C16H16CdN6O8 [P-1, #2]; r2SCAN+rVV10 and r2SCAN; band center of the strongest IR absorption 1604 cm⁻¹; intensity of the strongest infrared line 1953 km/mol; total infrared absorption intensity 10349 km/mol; maximum polar LO phonon wavenumber 3195 cm⁻¹
Li2NiW2O8 [P-1]; r2SCAN+U; vibrational free energy at 50 K 74 meV/atom; vibrational free energy at 100 K 73 meV/atom; vibrational free energy at 200 K 65 meV/atom; vibrational free energy at 298 K 51 meV/atom; vibrational free energy at 600 K -28 meV/atom; vibrational free energy at 1000 K -186 meV/atom
MgV4O10 (magnesium vanadium oxide) [Amm2, #38]; HSE; ε_∞ 3.61; index of refraction (n) 1.90; Δn 0.270; optical reflectivity at photon energies below E_g 0.097; electronic polarizability 22.5 Å³ per formula unit
Ag2MgF8 (silver magnesium fluoride) [P21/c, #14], 600 K; r²SCAN; lattice thermal conductivity 1.2 W/m-K; lattice contribution to thermal conductivity in the isotopically pure limit 1.2 W/m-K; lattice thermal conductivity of a polycrystal with 100 nm grains 1.2 W/m-K; lattice component of thermal diffusivity 0.42 mm²/s; volumetric heat capacity at constant volume 2.96 MJ/(m³ K); mode-heat-capacity-weighted average anharmonic linewidth as a percentage of frequency 7.8
Sr2LaSbO6 [P21/c], electrons; HSE06+SOC; S at carrier concentration 1e+18 cm⁻³ and T = 600 K -583 μV/K; S at carrier concentration 1e+19 cm⁻³ and T = 600 K -387 μV/K; S at carrier concentration 1e+20 cm⁻³ and T = 600 K -207 μV/K; S at carrier concentration 1e+21 cm⁻³ and T = 600 K -88 μV/K
SrO2 (strontium oxide) [I4/mmm, #139]; r²SCAN; pressure dependence ∂ν_i/∂P of the highest-frequency vibration 6.1 cm-1/GPa; −∂ln ν/∂ln V for the topmost phonon mode 0.56; minimum mode Grüneisen parameter for frequencies at or above 50 cm-1 0.56; B_0 85 GPa
GaS [P-6m2]; r2SCAN+rVV10 and r2SCAN; peak electromechanical coupling k² of the shear thickness mode 0.5 %; largest thin-film piezoelectric coefficient e_31,f 0.18 C m⁻²; (e_31,f²/ε)_max 0.4 GPa
Hg3O2Cl2 [P21/c]; HSE06+SOC; intrinsic Seebeck coefficient at 900 K -598 μV/K